a-InGaZnO4 cooled at a rate of 3 × 10¹² K/s, In atom (bonded to 6 O; 3.28 Å from the defect) at an O vacancy (charge 0; the missing O was bonded to 3 In and 1 Zn; nearest metals Zn at 1.7 Å, In at 1.8 Å, In at 2.6 Å, In at 3.1 Å and In at 3.3 Å)
functional: DFT-r2SCAN
remark: not checked against measurements; a learned potential made the glass; with the core hole its sign may differ
In 1s XPS binding energy shift (initial-state approximation) referenced to the mean of all In sites in the defect-free film: -0.57 eV
initial-state ΔBE(In 1s) vs. the same atom without the defect: -0.04 eV

alpha-quartz SiO2 (P3221), Cu on Si's site, charge -2, spin 1/2, about C2 symmetry, nucleus: O with 2 Si at 1.61 to 1.65 Å, 4.4 Å from the atom with the most spin, mean of 2 alike
functional: DFT-HSE06
¹⁷O A_iso: -0.59 MHz
electron–nuclear dipolar coupling constant T for ¹⁷O (A∥ = A_iso + 2T): -0.47 MHz
¹⁷O quadrupole coupling constant: -4.90 MHz
quadrupole asymmetry parameter: 0.37
Voronoi spin population of the atom: 0.002 electrons
net p-electron spin within the atom's projector augmented-wave sphere: 0.002 electrons